orthorhombic Cs2AgCl3 (cesium silver chloride) (Pnma, orthorhombic) by r2SCAN+rVV10 → hole mass (along b) 2.9 m_e, hole mass (along c) 11 m_e, hole mass (along a) 28 m_e